rhombohedral Hf2PSe2 (R-3m) was studied in r2SCAN+D3(BJ), where its average volume per atom equals 21.8 Å³ per atom.
tetragonal AgCu2Zn3 (P4/mmm) was studied in SevenNet-l3i5 (machine-learned potential) (remark: doubtful: it relaxed to a cell whose proportions differ from the given one's by over 8%), where its average volume per atom equals 14.1 Å³ per atom.